Relaxed structures from a DFT study of Cu on Si's site at the 30° Shockley partial in Si (Fd-3m)

They can include metastable forms and reference structures, such as a clean host or a free molecule. Learned potentials proposed many of the starting structures, and made any amorphous part.

The defect in the dipole's cell (CuSi575, charge +1), relaxed in r2SCAN:
576
Lattice="20.5541 -18.8822 0.9265 19.5229 18.8822 -0.7957 0 0 15.3992" pbc="T T T"
Si 11.99 9.033 -0.31
Si 27.569 9.822 -0.276
Si 25.387 6.664 -0.189
Si 25.365 9.016 -0.194
Si 14.231 9.808 -0.198
Si 14.256 12.176 -0.176
Si 16.552 3.532 -0.083
Si 23.23 3.528 -0.076
Si 16.5 5.888 -0.149
Si 23.175 5.88 -0.131
Si 18.726 6.667 -0.124
Si 18.706 9.024 -0.14
Si 20.93 9.806 -0.14
Si 20.938 12.163 -0.11
Si 23.158 12.948 -0.139
Si 16.497 12.952 -0.117
Si 23.191 15.305 -0.072
Si 21.022 2.739 -0.046
Si 16.556 15.313 -0.044
Si 18.797 16.106 -0.022
Si 12.38 -0.41 0.142
Si 18.924 -0.399 0.084
Si 14.553 0.39 0.071
Si 21.133 0.385 0.063
Si 12.423 -2.779 0.266
Si 25.742 -2.77 0.284
Si 28.089 -6.666 0.426
Si 10.289 -6.035 0.43
Si 10.284 -3.726 0.433
Si 8.049 -6.727 0.547
Si 30.326 -5.865 0.543
Si 30.346 -3.482 0.513
Si 5.875 -2.773 0.665
Si 32.605 -2.731 0.847
Si 5.949 -0.392 0.843
Si 3.783 0.41 0.933
Si 39.53 -0.407 1.052
Si 37.331 0.397 1.099
Si 4.06 2.764 1.158
Si 6.329 3.53 1.243
Si 32.803 -0.385 1.267
Si 6.374 5.894 1.322
Si 33.105 3.601 1.415
Si 33.13 5.94 1.466
Si 8.623 6.644 1.525
Si 30.899 2.852 1.619
Si 28.703 6.698 1.582
Si 28.689 9.042 1.614
Si 10.876 9.829 1.596
Si 9.184 -0.623 1.717
Si 10.949 2.694 1.683
Si 26.563 3.489 1.739
Si 13.134 5.881 1.686
Si 26.515 5.859 1.706
Si 15.356 9.029 1.74
Si 24.254 9.798 1.739
Si 24.352 2.733 1.846
Si 13.173 3.517 1.766
Si 19.843 5.88 1.809
Si 15.367 6.666 1.761
Si 22.06 6.663 1.794
Si 22.037 9.017 1.782
Si 17.588 9.808 1.782
Si 24.253 12.148 1.767
Si 17.605 12.169 1.81
Si 19.834 12.953 1.824
Si 28.808 -0.413 1.934
Si 17.681 2.743 1.865
Si 19.898 3.525 1.868
Si 19.885 15.311 1.895
Si 22.11 16.107 1.876
Si 15.6 -0.399 2.044
Si 22.255 -0.41 1.995
Si 11.246 0.367 2.039
Si 17.807 0.39 2.007
Si 24.45 0.382 1.979
Si 17.952 -16.119 2.082
Si 20.18 -15.321 2.068
Si 20.235 -12.964 2.146
Si 20.175 -3.541 2.122
Si 15.727 -2.754 2.132
Si 22.391 -2.761 2.133
Si 15.818 -12.161 2.195
Si 22.465 -12.181 2.166
Si 15.82 -9.812 2.224
Si 22.483 -9.822 2.2
Si 18.036 -9.029 2.191
Si 18.014 -6.676 2.182
Si 24.705 -6.685 2.235
Si 13.571 -5.909 2.24
Si 20.231 -5.895 2.176
Si 13.528 -3.554 2.192
Si 26.9 -3.539 2.245
Si 30.866 0.596 2.246
Si 11.387 -9.073 2.337
Si 24.716 -9.045 2.252
Si 26.936 -5.9 2.322
Si 9.169 -2.884 2.325
Si 29.199 -9.855 2.414
Si 11.375 -6.732 2.364
Si 29.127 -2.725 2.352
Si 31.455 -6.674 2.493
Si 6.942 -5.956 2.491
Si 6.959 -3.617 2.54
Si 33.701 -5.913 2.67
Si 33.752 -3.548 2.748
Si 7.251 0.366 2.695
Si 36.015 -2.777 2.818
Si 2.709 -0.405 2.848
Si 0.516 0.4 2.896
Si 36.28 -0.421 3.025
Si 34.112 0.381 3.111
Si 7.474 2.706 3.151
Si 34.195 2.76 3.29
Si 32.027 6.714 3.409
Si 9.745 3.432 3.54
Si 29.79 3.708 3.509
Si 9.751 5.823 3.484
Si 29.789 6.018 3.522
Si 11.993 9.026 3.548
Si 11.986 6.646 3.587
Si 25.4 6.656 3.643
Si 25.373 9.012 3.644
Si 27.584 9.807 3.566
Si 14.318 2.739 3.734
Si 27.655 2.754 3.686
Si 16.495 5.884 3.703
Si 23.184 5.879 3.714
Si 18.721 6.665 3.727
Si 18.705 9.023 3.71
Si 14.231 9.809 3.656
Si 20.929 9.807 3.71
Si 14.254 12.178 3.681
Si 20.943 12.165 3.738
Si 16.495 12.952 3.74
Si 23.165 12.952 3.707
Si 27.693 0.387 3.835
Si 21.028 2.739 3.8
Si 16.545 3.525 3.771
Si 23.237 3.526 3.77
Si 16.55 15.311 3.817
Si 23.212 15.311 3.773
Si 18.788 16.105 3.835
Si 18.95 -0.398 3.929
Si 25.522 -0.409 3.932
Si 21.149 0.387 3.914
Si 21.269 -16.116 3.987
Si 16.878 -15.315 4.031
Si 23.512 -15.322 4.016
Si 19.057 -2.751 4.037
Si 12.23 -0.427 4.05
Si 14.446 0.388 3.956
Si 16.915 -12.958 4.102
Si 23.572 -12.963 4.094
Si 19.134 -12.173 4.08
Si 19.144 -9.816 4.113
Si 21.368 -9.035 4.121
Si 21.349 -6.679 4.11
Si 16.903 -5.893 4.108
Si 23.574 -5.902 4.144
Si 16.849 -3.54 4.057
Si 23.522 -3.547 4.081
Si 12.417 -2.775 4.124
Si 25.742 -2.755 4.13
Si 25.815 -12.189 4.164
Si 12.509 -9.835 4.235
Si 25.841 -9.823 4.19
Si 14.713 -9.03 4.159
Si 14.693 -6.68 4.154
Si 28.081 -9.044 4.312
Si 28.091 -6.665 4.27
Si 10.246 -5.917 4.285
Si 10.226 -3.555 4.296
Si 30.347 -3.464 4.324
Si 8.046 -6.727 4.395
Si 30.331 -5.85 4.374
Si 5.915 -2.792 4.507
Si 6.124 -0.429 4.632
Si 32.631 -2.74 4.664
Si 3.913 0.392 4.739
Si 30.929 0.607 4.703
Si 39.494 -0.408 4.943
Si 32.983 -0.406 5.009
Si 37.303 0.398 5.002
Si 4.078 2.755 4.998
Si 6.342 3.519 5.077
Si 33.132 3.614 5.232
Si 6.382 5.888 5.164
Si 30.933 2.864 5.34
Si 33.141 5.952 5.31
Si 8.628 6.646 5.37
Si 10.872 9.843 5.445
Si 10.921 2.681 5.549
Si 13.124 5.872 5.544
Si 28.696 6.73 5.48
Si 28.689 9.064 5.488
Si 13.157 3.503 5.623
Si 26.541 3.55 5.607
Si 26.502 5.901 5.573
Si 15.36 6.659 5.613
Si 22.065 6.661 5.641
Si 15.354 9.023 5.591
Si 22.039 9.015 5.629
Si 17.588 9.804 5.633
Si 24.255 9.794 5.581
Si 24.25 12.144 5.616
Si 28.988 -0.365 5.679
Si 17.689 2.745 5.713
Si 24.347 2.744 5.704
Si 19.905 3.526 5.717
Si 19.848 5.881 5.657
Si 17.608 12.165 5.661
Si 19.838 12.951 5.673
Si 19.892 15.31 5.741
Si 22.12 16.107 5.719
Si 17.839 0.393 5.841
Si 24.438 0.391 5.847
Si 17.953 -16.115 5.942
Si 20.18 -15.317 5.927
Si 15.639 -0.398 5.857
Si 22.246 -0.404 5.864
Si 20.235 -12.959 5.999
Si 15.827 -12.152 6.04
Si 22.465 -12.173 6.02
Si 18.04 -9.024 6.043
Si 18.016 -6.671 6.036
Si 20.233 -5.891 6.029
Si 13.537 -3.553 6.042
Si 20.178 -3.537 5.975
Si 15.735 -2.753 5.976
Si 22.394 -2.756 5.987
Si 11.09 0.349 5.99
Si 15.825 -9.804 6.075
Si 22.487 -9.813 6.05
Si 24.72 -9.034 6.103
Si 24.716 -6.67 6.083
Si 13.579 -5.906 6.083
Si 26.92 -3.512 6.086
Si 11.39 -9.065 6.163
Si 11.381 -6.728 6.166
Si 26.95 -5.88 6.165
Si 29.155 -2.689 6.164
Si 29.2 -9.853 6.263
Si 31.444 -6.656 6.341
Si 6.937 -5.961 6.344
Si 9.143 -2.874 6.301
Si 6.942 -3.623 6.418
Si 33.691 -5.902 6.525
Si 33.733 -3.535 6.605
Si 7.087 0.395 6.647
Si 35.994 -2.767 6.674
Si 2.769 -0.405 6.653
Si 0.573 0.399 6.718
Si 36.168 -0.403 6.912
Si 9.139 -0.621 6.958
Si 33.97 0.424 7.002
Si 7.444 2.725 7.022
Si 34.162 2.787 7.143
Si 29.848 3.572 7.329
Si 9.743 5.832 7.338
Si 32.033 6.724 7.255
Si 9.729 3.443 7.396
Si 29.83 5.926 7.359
Si 11.979 6.656 7.44
Si 11.986 9.041 7.399
Si 27.57 9.828 7.421
Si 27.664 2.776 7.519
Si 25.382 6.684 7.5
Si 25.363 9.029 7.499
Si 14.23 9.81 7.504
Si 14.253 12.178 7.526
Si 27.836 0.43 7.593
Si 14.332 2.738 7.58
Si 16.553 3.532 7.619
Si 23.234 3.528 7.626
Si 16.501 5.888 7.552
Si 23.178 5.882 7.569
Si 18.727 6.666 7.576
Si 18.708 9.024 7.561
Si 20.932 9.805 7.56
Si 20.939 12.162 7.59
Si 23.16 12.944 7.56
Si 16.495 12.953 7.586
Si 23.192 15.303 7.628
Si 25.637 -0.392 7.739
Si 21.027 2.74 7.655
Si 16.554 15.313 7.659
Si 18.796 16.106 7.68
Si 21.285 -16.115 7.832
Si 12.379 -0.41 7.843
Si 18.939 -0.395 7.799
Si 14.552 0.39 7.774
Si 21.154 0.388 7.788
Si 16.863 -15.313 7.884
Si 23.526 -15.323 7.858
Si 23.579 -12.963 7.939
Si 19.134 -12.17 7.931
Si 16.849 -3.532 7.911
Si 23.541 -3.532 7.928
Si 19.06 -2.748 7.891
Si 16.912 -12.955 7.953
Si 25.822 -12.191 8.009
Si 19.149 -9.812 7.963
Si 25.845 -9.821 8.038
Si 14.712 -9.028 8.01
Si 21.373 -9.029 7.972
Si 14.688 -6.677 8.007
Si 21.36 -6.671 7.959
Si 16.9 -5.887 7.96
Si 23.587 -5.89 7.992
Si 12.423 -2.777 7.966
Si 25.767 -2.741 7.974
Si 12.498 -9.812 8.084
Si 28.089 -6.655 8.12
Si 10.29 -6.033 8.129
Si 10.284 -3.724 8.133
Si 28.082 -9.037 8.16
Si 8.049 -6.723 8.246
Si 30.32 -5.824 8.226
Si 30.325 -3.43 8.177
Si 5.876 -2.775 8.365
Si 32.601 -2.718 8.525
Si 5.948 -0.393 8.544
Si 3.782 0.411 8.636
Si 39.539 -0.408 8.766
Si 37.341 0.397 8.817
Si 32.852 -0.375 8.922
Si 4.06 2.765 8.86
Si 6.329 3.532 8.943
Si 6.375 5.898 9.022
Si 33.122 3.623 9.104
Si 33.142 5.959 9.162
Si 8.623 6.652 9.225
Si 30.907 2.914 9.291
Si 28.706 6.728 9.288
Si 28.692 9.064 9.318
Si 10.866 9.861 9.299
Si 9.182 -0.624 9.415
Si 10.948 2.695 9.382
Si 26.545 3.58 9.433
Si 13.134 5.882 9.386
Si 26.506 5.923 9.41
Si 15.356 9.031 9.44
Si 24.256 9.797 9.441
Si 13.172 3.518 9.466
Si 19.846 5.881 9.509
Si 15.367 6.668 9.461
Si 22.063 6.663 9.496
Si 22.04 9.016 9.482
Si 17.588 9.809 9.483
Si 24.255 12.146 9.468
Si 17.604 12.17 9.512
Si 19.835 12.952 9.524
Si 28.843 -0.34 9.581
Si 17.684 2.744 9.566
Si 24.364 2.747 9.552
Si 19.902 3.526 9.57
Si 19.883 15.31 9.597
Si 22.11 16.105 9.577
Si 15.601 -0.398 9.746
Si 22.331 -0.393 9.712
Si 11.243 0.368 9.739
Si 17.809 0.392 9.711
Si 24.561 0.4 9.691
Si 17.96 -16.116 9.782
Si 20.186 -15.319 9.77
Si 20.239 -12.96 9.847
Si 20.196 -3.526 9.825
Si 15.729 -2.752 9.832
Si 22.421 -2.745 9.839
Si 30.914 0.644 9.801
Si 22.469 -12.175 9.867
Si 15.829 -12.149 9.893
Si 15.829 -9.8 9.924
Si 22.489 -9.814 9.9
Si 18.045 -9.019 9.891
Si 18.025 -6.665 9.882
Si 24.717 -6.669 9.934
Si 13.574 -5.903 9.941
Si 20.245 -5.882 9.877
Si 13.53 -3.549 9.893
Si 26.918 -3.51 9.943
Si 11.392 -9.06 10.039
Si 24.722 -9.033 9.952
Si 26.947 -5.876 10.018
Si 9.169 -2.884 10.025
Si 29.131 -2.661 10.036
Si 29.198 -9.845 10.114
Si 11.378 -6.723 10.065
Si 31.436 -6.627 10.195
Si 6.943 -5.958 10.192
Si 6.96 -3.618 10.24
Si 33.693 -5.901 10.369
Si 33.734 -3.538 10.441
Si 7.252 0.366 10.394
Si 36.003 -2.774 10.517
Si 2.712 -0.407 10.553
Si 0.519 0.4 10.606
Si 36.263 -0.42 10.737
Si 34.079 0.381 10.821
Si 7.474 2.707 10.85
Si 34.19 2.759 10.981
Si 32.041 6.73 11.108
Si 9.745 3.434 11.239
Si 29.811 3.748 11.202
Si 9.751 5.827 11.182
Si 29.804 6.05 11.224
Si 11.989 9.037 11.241
Si 11.985 6.653 11.284
Si 27.584 9.809 11.274
Si 14.318 2.738 11.431
Si 27.657 2.854 11.355
Si 16.495 5.884 11.402
Si 23.186 5.882 11.417
Si 18.722 6.665 11.426
Si 25.399 6.668 11.36
Si 18.706 9.023 11.409
Si 25.372 9.02 11.356
Si 14.228 9.815 11.353
Si 20.931 9.806 11.41
Si 14.248 12.185 11.379
Si 20.944 12.165 11.437
Si 23.167 12.949 11.409
Si 16.49 12.955 11.44
Si 27.883 0.539 11.535
Si 21.034 2.742 11.502
Si 16.545 3.526 11.47
Si 23.242 3.528 11.473
Si 16.541 15.315 11.517
Si 23.213 15.308 11.473
Si 18.781 16.105 11.534
Si 18.966 -0.395 11.625
Si 21.174 0.39 11.608
Si 21.271 -16.115 11.69
Si 16.876 -15.316 11.728
Si 23.514 -15.32 11.718
Si 19.064 -2.748 11.735
Si 12.227 -0.427 11.748
Si 25.685 -0.366 11.681
Si 14.441 0.387 11.653
Si 16.916 -12.958 11.802
Si 23.574 -12.96 11.795
Si 19.136 -12.169 11.78
Si 19.15 -9.81 11.813
Si 21.376 -9.024 11.821
Si 21.365 -6.664 11.811
Si 16.908 -5.888 11.807
Si 23.595 -5.879 11.845
Si 16.854 -3.535 11.756
Si 23.563 -3.517 11.787
Si 12.416 -2.774 11.823
Si 25.8 -2.721 11.85
Si 25.817 -12.183 11.864
Si 12.517 -9.823 11.935
Si 25.844 -9.814 11.89
Si 14.72 -9.022 11.859
Si 14.698 -6.674 11.854
Si 28.082 -9.031 12.013
Si 28.092 -6.646 11.973
Si 10.246 -5.915 11.987
Si 10.225 -3.553 11.997
Si 8.047 -6.726 12.1
Si 30.31 -5.789 12.09
Si 30.315 -3.365 12.066
Si 5.916 -2.793 12.207
Si 30.796 0.556 12.209
Si 6.128 -0.43 12.332
Si 32.622 -2.736 12.369
Si 3.919 0.392 12.439
Si 39.48 -0.408 12.647
Si 32.891 -0.403 12.699
Si 37.281 0.397 12.712
Si 4.08 2.756 12.698
Si 6.343 3.521 12.776
Si 33.104 3.577 12.922
Si 6.383 5.889 12.863
Si 30.897 2.788 13.016
Si 33.126 5.925 13.008
Si 8.629 6.647 13.069
Si 10.87 9.848 13.139
Si 10.921 2.682 13.247
Si 13.125 5.872 13.238
Si 28.702 6.717 13.191
Si 28.69 9.055 13.194
Si 13.157 3.502 13.32
Si 26.553 3.532 13.324
Si 26.507 5.89 13.285
Si 15.36 6.661 13.311
Si 22.064 6.662 13.341
Si 15.354 9.024 13.287
Si 22.038 9.015 13.33
Si 17.588 9.805 13.331
Si 24.255 9.794 13.29
Si 24.25 12.144 13.322
Cu 28.988 -0.355 13.382
Si 17.687 2.745 13.411
Si 24.352 2.743 13.407
Si 19.903 3.527 13.415
Si 19.847 5.881 13.356
Si 17.608 12.165 13.357
Si 19.838 12.951 13.37
Si 19.891 15.31 13.438
Si 22.119 16.107 13.417
Si 15.636 -0.399 13.55
Si 17.834 0.393 13.529
Si 24.475 0.391 13.545
Si 17.945 -16.116 13.643
Si 20.175 -15.317 13.627
Si 22.27 -0.403 13.555
Si 20.234 -12.958 13.699
Si 15.815 -12.169 13.739
Si 22.465 -12.17 13.719
Si 22.49 -9.808 13.75
Si 18.036 -9.03 13.742
Si 18.015 -6.675 13.734
Si 20.233 -5.892 13.727
Si 13.535 -3.555 13.741
Si 20.181 -3.536 13.672
Si 15.734 -2.753 13.673
Si 22.4 -2.755 13.684
Si 11.089 0.349 13.689
Si 15.819 -9.815 13.774
Si 24.726 -9.025 13.803
Si 24.726 -6.658 13.786
Si 13.578 -5.908 13.783
Si 26.971 -3.479 13.813
Si 11.39 -9.069 13.865
Si 11.38 -6.731 13.867
Si 26.964 -5.861 13.875
Si 29.199 -9.85 13.96
Si 31.439 -6.645 14.033
Si 6.936 -5.96 14.047
Si 9.143 -2.873 14.002
Si 29.199 -2.598 14.004
Si 6.942 -3.622 14.119
Si 33.687 -5.899 14.226
Si 33.726 -3.532 14.31
Si 2.77 -0.405 14.349
Si 7.089 0.395 14.347
Si 35.985 -2.767 14.376
Si 0.574 0.399 14.413
Si 36.111 -0.399 14.607
Si 9.14 -0.62 14.66
Si 33.882 0.419 14.709
Si 7.446 2.725 14.721
Si 34.137 2.775 14.845
Si 29.842 3.49 15.035
Si 9.744 5.831 15.035
Si 32.022 6.696 14.955
Si 9.73 3.442 15.095
Si 29.827 5.867 15.06
Si 11.982 6.651 15.134
Si 27.674 2.644 15.199
Si 27.804 0.246 15.296
Si 14.331 2.738 15.278
Si 21.283 -16.116 15.531
Si 25.584 -0.424 15.479
Si 16.844 -15.323 15.583
Si 23.524 -15.324 15.556
Si 23.578 -12.964 15.638
Si 19.125 -12.178 15.63
Si 23.521 -3.554 15.629
Si 16.842 -3.538 15.607
Si 19.052 -2.752 15.585
Si 16.902 -12.965 15.653
Si 25.82 -12.194 15.708
Si 19.142 -9.821 15.662
Si 25.843 -9.825 15.737
Si 14.704 -9.041 15.708
Si 21.366 -9.038 15.671
Si 14.682 -6.688 15.705
Si 21.349 -6.683 15.658
Si 16.893 -5.894 15.658
Si 23.574 -5.906 15.693
Si 12.491 -9.834 15.783
Si 28.081 -9.047 15.861
